First-principles data

- (010) Hf₂CN surface (C2/m), film thickness 6.5 Å: r²SCAN (remark: doubtful: it includes the strain energy of another functional's geometry) surface energy 3.43 J m-2